DFT results

At the r²SCAN+rVV10 level, PdNbI6 in C2/m shows an energy of formation of -0.42 eV/atom.